{"formula": "Sr3Ge2N2", "sg": "P21/m", "case": "holes", "xc": "HSE06 + spin-orbit coupling", "S (900 K, doping 1e+18 cm⁻³) [μV/K]": -8, "S (900 K, doping 1e+19 cm⁻³) [μV/K]": -9, "S (900 K, doping 1e+20 cm⁻³) [μV/K]": -9, "S (900 K, doping 1e+21 cm⁻³) [μV/K]": -15}
{"formula": "PbSb2O6-type strontium metaantimonate", "case": "negative charge carriers (e⁻)", "xc": "HSE06 + spin-orbit coupling", "S (900 K, doping 1e+18 cm⁻³) [μV/K]": -526, "S (900 K, doping 1e+19 cm⁻³) [μV/K]": -330, "S (900 K, doping 1e+20 cm⁻³) [μV/K]": -150}
{"formula": "Ca₂BiGaO₆", "sg": "P2₁/c", "case": "free holes", "xc": "r2SCAN + spin-orbit coupling", "S (900 K, doping 1e+18 cm⁻³) [μV/K]": 883, "S (900 K, doping 1e+19 cm⁻³) [μV/K]": 685, "S (900 K, doping 1e+20 cm⁻³) [μV/K]": 487, "S (900 K, doping 1e+21 cm⁻³) [μV/K]": 292}
{"formula": "marcasite-type ruthenium ditelluride", "case": "negative charge carriers (e⁻)", "xc": "HSE06 + spin-orbit coupling", "S (900 K, doping 1e+18 cm⁻³) [μV/K]": -600, "S (900 K, doping 1e+19 cm⁻³) [μV/K]": -571, "S (900 K, doping 1e+20 cm⁻³) [μV/K]": -379, "S (900 K, doping 1e+21 cm⁻³) [μV/K]": -200}
{"formula": "yttrium orthoaluminate perovskite", "case": "negative charge carriers (e⁻)", "xc": "HSE06 + spin-orbit coupling", "S (900 K, doping 1e+18 cm⁻³) [μV/K]": -755, "S (900 K, doping 1e+19 cm⁻³) [μV/K]": -556, "S (900 K, doping 1e+20 cm⁻³) [μV/K]": -359, "S (900 K, doping 1e+21 cm⁻³) [μV/K]": -175}
{"formula": "TaMoN", "sg": "P4/nmm", "case": "free holes", "xc": "r2SCAN + spin-orbit coupling", "remark": "The undoped crystal's own electrons and holes change the coefficient by 10 μV/K or more up to 10²¹ per cm³ at 300 K, up to 10²¹ at 600 K and up to 10²¹ at 900 K, and the second set's often at heavier doping and lower temperature too. Those values hang on the overlap, and on giving electrons and holes the same relaxation time. r2SCAN can close a real gap. HSE06 gives these bands no gap", "S (900 K, doping 1e+18 cm⁻³) [μV/K]": 7, "S (900 K, doping 1e+19 cm⁻³) [μV/K]": 7, "S (900 K, doping 1e+20 cm⁻³) [μV/K]": 6, "S (900 K, doping 1e+21 cm⁻³) [μV/K]": 4}
{"formula": "1T-SnSe2", "sg": "P-3m1", "case": "electrons", "xc": "r2SCAN + spin-orbit coupling", "remark": "The undoped crystal's own electrons and holes change the coefficient by 10 μV/K or more up to 10¹⁹ per cm³ at 900 K, and the second set's often at heavier doping and lower temperature too. Those values hang on the gap, and on giving electrons and holes the same relaxation time. r2SCAN usually makes a gap too narrow. HSE06 gives these bands a gap of 1.21 eV", "S (900 K, doping 1e+18 cm⁻³) [μV/K]": -390, "S (900 K, doping 1e+19 cm⁻³) [μV/K]": -454, "S (900 K, doping 1e+20 cm⁻³) [μV/K]": -273, "S (900 K, doping 1e+21 cm⁻³) [μV/K]": -101}
{"formula": "Sn(BF4)2", "sg": "C2/m", "case": "holes", "xc": "r2SCAN + spin-orbit coupling", "S (900 K, doping 1e+18 cm⁻³) [μV/K]": 791, "S (900 K, doping 1e+19 cm⁻³) [μV/K]": 593, "S (900 K, doping 1e+20 cm⁻³) [μV/K]": 394, "S (900 K, doping 1e+21 cm⁻³) [μV/K]": 198}
{"formula": "Ba₆Hf₅S₁₆", "sg": "I4/mmm", "case": "free holes", "xc": "r2SCAN + spin-orbit coupling", "remark": "The undoped crystal's own electrons and holes change the coefficient by 10 μV/K or more up to 10¹⁹ per cm³ at 900 K, and the second set's often at heavier doping and lower temperature too. Those values, of which some even have their sign reversed, hang on the gap, and on giving electrons and holes the same relaxation time. r2SCAN usually makes a gap too narrow. HSE06 gives these bands a gap of 1.32 eV", "S (900 K, doping 1e+18 cm⁻³) [μV/K]": -24, "S (900 K, doping 1e+19 cm⁻³) [μV/K]": 520, "S (900 K, doping 1e+20 cm⁻³) [μV/K]": 351, "S (900 K, doping 1e+21 cm⁻³) [μV/K]": 156}
{"formula": "pre-perovskite PTO", "case": "free holes", "xc": "HSE06 + spin-orbit coupling", "S (900 K, doping 1e+18 cm⁻³) [μV/K]": 747, "S (900 K, doping 1e+19 cm⁻³) [μV/K]": 549, "S (900 K, doping 1e+20 cm⁻³) [μV/K]": 356, "S (900 K, doping 1e+21 cm⁻³) [μV/K]": 188}
{"formula": "CuGa₃P₂Se₂", "sg": "P-4m2", "case": "free holes", "xc": "HSE06 + spin-orbit coupling", "S (900 K, doping 1e+18 cm⁻³) [μV/K]": 704, "S (900 K, doping 1e+19 cm⁻³) [μV/K]": 507, "S (900 K, doping 1e+20 cm⁻³) [μV/K]": 313, "S (900 K, doping 1e+21 cm⁻³) [μV/K]": 142}
{"formula": "3C-silicon carbide", "sg": "F-43m", "case": "free holes", "xc": "r2SCAN + spin-orbit coupling", "S (900 K, doping 1e+18 cm⁻³) [μV/K]": 764, "S (900 K, doping 1e+19 cm⁻³) [μV/K]": 566, "S (900 K, doping 1e+20 cm⁻³) [μV/K]": 368, "S (900 K, doping 1e+21 cm⁻³) [μV/K]": 178}
{"formula": "Tb₂MgGe₂", "sg": "P4/mbm", "case": "free holes", "xc": "r2SCAN + spin-orbit coupling", "remark": "The undoped crystal's own electrons and holes change the coefficient by 10 μV/K or more up to 10²¹ per cm³ at 300 K, up to 10²¹ at 600 K and up to 10²¹ at 900 K, and the second set's often at heavier doping and lower temperature too. Those values hang on the overlap, and on giving electrons and holes the same relaxation time. r2SCAN can close a real gap. In the DFT code and without spin-orbit coupling, HSE06 gives these bands no gap", "S (900 K, doping 1e+18 cm⁻³) [μV/K]": 6, "S (900 K, doping 1e+19 cm⁻³) [μV/K]": 6, "S (900 K, doping 1e+20 cm⁻³) [μV/K]": 6, "S (900 K, doping 1e+21 cm⁻³) [μV/K]": 6}
{"formula": "ordered Ga₀.₅Al₁.₅O₃", "sg": "R-3", "case": "free holes", "xc": "r2SCAN + spin-orbit coupling", "S (900 K, doping 1e+18 cm⁻³) [μV/K]": 869, "S (900 K, doping 1e+19 cm⁻³) [μV/K]": 671, "S (900 K, doping 1e+20 cm⁻³) [μV/K]": 472, "S (900 K, doping 1e+21 cm⁻³) [μV/K]": 274}
{"formula": "Cu₃AsS₄", "sg": "P-43m", "case": "negative charge carriers (e⁻)", "xc": "HSE06 + spin-orbit coupling", "S (900 K, doping 1e+18 cm⁻³) [μV/K]": 50, "S (900 K, doping 1e+19 cm⁻³) [μV/K]": 49, "S (900 K, doping 1e+20 cm⁻³) [μV/K]": 39, "S (900 K, doping 1e+21 cm⁻³) [μV/K]": -31}
{"formula": "Ti₃Sn₂O₁₀", "sg": "Cmm2", "case": "free holes", "xc": "HSE06 + spin-orbit coupling", "S (900 K, doping 1e+18 cm⁻³) [μV/K]": 705, "S (900 K, doping 1e+19 cm⁻³) [μV/K]": 507, "S (900 K, doping 1e+20 cm⁻³) [μV/K]": 311, "S (900 K, doping 1e+21 cm⁻³) [μV/K]": 134}